r2SCAN gives AgAlO2 (P3m1) a formation energy from the elements of -1.78 eV atom⁻¹.
PW91 predicts that LiCaAlF6 (P312) has a formation energy from the elements of -3.73 eV atom⁻¹.
PBEsol predicts that Sn3Zn2CdS3Se3 (P31m) has a formation energy from the elements of -0.40 eV atom⁻¹.
r2SCAN gives Sc2TlPAs2 (P-6m2) (remark: doubtful: it includes the strain energy of another functional's geometry) a formation energy from the elements of -0.58 eV atom⁻¹.
PBE predicts that Rb2PtCl4 (P4/mmm) has a formation energy from the elements of -1.42 eV atom⁻¹.
PBE gives Mo3Co (P4/mmm) a formation energy from the elements of 0.17 eV atom⁻¹.
PBE predicts that LiCaPbNbO6 (F-43m) (remark: doubtful: it includes the strain energy of another functional's geometry) has a formation energy from the elements of -1.93 eV atom⁻¹.
PBE gives ScTaO4 (Cmmm) a formation energy from the elements of -3.20 eV atom⁻¹.
PBE gives NbSnSi4Ge6 (C222) a formation energy from the elements of 0.24 eV atom⁻¹.
PET-MAD-S 1.6+D3(BJ) (machine-learned potential) gives Al4Te2SeS (P3) a formation energy from the elements of -0.63 eV atom⁻¹.
PBE predicts that CoPtGeSi (Pmn21) has a formation energy from the elements of -0.42 eV atom⁻¹.
PBE predicts that Ni3Zn2Al (P4/mmm) has a formation energy from the elements of -0.37 eV atom⁻¹.